Simulation summary

We ran r2SCAN+rVV10 with HSE06 band edges on interstitial K in Al4Sb3As (space group P-43m) (an ordered alloy, in the growth that favours it most, with chemical potentials relative to the elements of -0.99 eV for K) (remark: a lower state may be missing; not checked against measurements) and found that its defect formation energy at the valence band maximum (q = +1) is 1.38 eV and its defect formation energy at mid-gap is 2.10 eV. When the homogeneous gas-phase protolytic reaction between Ti(CH3)Cl3 and H2O2 producing Ti(OOH)Cl3 and CH4 is calculated with transition-state theory with Eckart tunneling on ωB97M-V//ωB97X-D3(BJ) (remark: this method missed its lab check on rates), the log₁₀[k∞(100 °C)/(cm³ molec⁻¹ s⁻¹)] is -20.3, the log₁₀[k∞(200 °C)/(cm³ molec⁻¹ s⁻¹)] is -19.2, the log₁₀[k∞(300 °C)/(cm³ molec⁻¹ s⁻¹)] is -18.5 and the log₁₀[k∞(400 °C)/(cm³ molec⁻¹ s⁻¹)] is -17.9. When the etch step (*Si)3Si(OH) + H2O(g) + H2O(g) → (*Si)2Si(OH)2 + *SiH + H2O(g) (H2O breaking the Si-Si back bond, with a second H2O as the proton's relay) on OH-passivated Si(111) with one OH per outermost Si atom (cell area 1.15 nm²) is calculated with HSE06-D3(BJ)//r2SCAN+rVV10 with a ωB97M-V cluster correction (remark: r2SCAN+rVV10 missed its lab check on barriers; a barrierless path may exist; a higher saddle may lie on the way; the saddle covers only a later part of the step), the Ea (from the adsorbed state) is 2.71 eV and the transition-state energy relative to the separated reactants is 1.10 eV. When an O atom (bonded to 2 In and 1 Ga; to 1 In, 1 Ga and 1 Zn without the defect; 2.58 Å from the defect) at an O vacancy with one H 2.2 Å away (charge -1; as H on metal; the missing O was bonded to 2 In and 1 Zn; the metals nearest to the vacant site are Zn at 1.7 Å, In at 2.0 Å, In at 2.4 Å, Zn at 2.9 Å and Ga at 3.5 Å) in a-InGaZnO (In:Ga:Zn = 2:1:2) is calculated with HSE06 on r2SCAN geometries (remark: such values missed their lab check; a learned potential made the glass; metals trap two of the electrons, and in HSE06 such forms are almost never as stable as charge +1), the oxygen-17 quadrupolar coupling C_Q is 5.39 MHz. When a bilayer of BiTeI (Te-Bi-I from the bottom) midway between AbC AbC and AbC BcA stacking (sites lettered from the bottom, anions in capitals) is calculated with optB86b-vdW (remark: not checked against measurements), the electrostatic potential step Δφ across the slab (vacuum above minus below) is -769.5 mV. When O on C's site next to S on C's site in 4H-SiC (space group P63mc) (4H polytype, charge +1, spin 1/2, on the hexagonal site of C and the hexagonal site of C, about C1 symmetry, nucleus: Si with 1 O at 1.87 Å, 2 C at 1.88 to 1.89 Å, 1 Si at 2.39 Å and 1 S at 2.48 Å, 3.1 Å from the atom with the most spin) is calculated with DD-PBE0 on HSE06 geometries (remark: probably depends on the cell's size; sensitive to the k-mesh), the Voronoi spin population of the atom is 0.047 electrons. When the elementary step Al(CH3)2ClF* + RuF4* → Ru(CH3)F4* + Al(CH3)ClF* on Al/Ru-terminated RuAl(110) is calculated with harmonic transition-state theory on optB88-vdW//rev-vdW-DF2 (remark: the same calculation in rev-vdW-DF2 missed its lab check on barriers; only an estimate, as no saddle converged; further bonds break past the saddle), the log10 of the reverse rate coefficient in s⁻¹ per surface site at 300 °C, for unit coverages of the reacting species is 1.2. We ran HSE06 on r2SCAN geometries on a Zn atom (bonded to 4 O; 3.74 Å from the defect) at an O vacancy holding one H (charge +1; as H on metal; the missing O was bonded to 1 In and 2 Zn; nearest metals Zn at 1.7 Å, Zn at 1.9 Å, In at 2.2 Å, Zn at 3.3 Å and Zn at 3.5 Å) in a-In-Zn-O (cation ratio In:Zn = 1:1) (remark: such values missed their lab check; a learned potential made the glass) and found that its ⁶⁷Zn NMR quadrupolar coupling parameter C_Q is 22.2 MHz. We ran RPBE//r2SCAN+rVV10 on monolayer MoS2, after adsorbing 1.4 H per nm² (1.40 nm² cell) and found that its vacuum level shift relative to the unmodified surface, referenced to the electrostatic potential deep in the slab is -0.23 eV. When cubic SrTiO3 (Pm-3m) with La on 6.25% of the Sr sites (1.0×10²¹ cm⁻³) (periodic array of neutral dopants, at the undoped r2SCAN lattice, no spin-orbit coupling) is calculated with HSE06 on r2SCAN geometries (remark: this method missed its lab check; forms that distort the whole host were lower), the theoretical change in Eg on adding as many electrons to the undoped host in jellium is 0.056 eV, the electron optical effective mass (undoped host, same electron concentration, jellium background) is 0.682 m_0 and the unscreened Drude plasma energy with the dopants replaced by jellium at the same free-electron density is 1.46 eV. We ran ωB97X-D3(BJ) on the gas-phase protolysis W(CH3O)2Br3 + CH3OH → W(CH3O)3Br2 + HBr and found that its entropy of the doublet transition state relative to the separated reactants at 298 K and 1 bar is -171.8 J/(mol K) and its ZPE(TS) − ΣZPE(isolated reactants) for the doublet path is -6.6 kJ/mol. When a recoiling B atom in BN (hexagonal BN structure, bonded to 3 N, 192-atom cell at 0 K, at r2SCAN+rVV10's lattice, kicked along [-0.54 -0.46 1 0.4], 43° from pointing at a bonded neighbour, on a line that passes 0.8 Å from the B atom 5.0 Å ahead, one trajectory after a recoil of 32.6 eV) is calculated with r2SCAN molecular dynamics, the E_pot(t = 2.33 fs) − E_pot(perfect crystal) is 5.47 eV, the E_pot(t = 3.29 fs) − E_pot(perfect crystal) is 8.21 eV, the E_pot(t = 4.83 fs) − E_pot(perfect crystal) is 9.39 eV, the E_pot(t = 7.09 fs) − E_pot(perfect crystal) is 11.71 eV, the E_pot(t = 10.13 fs) − E_pot(perfect crystal) is 15.64 eV and the E_pot(t = 15.65 fs) − E_pot(perfect crystal) is 19.45 eV.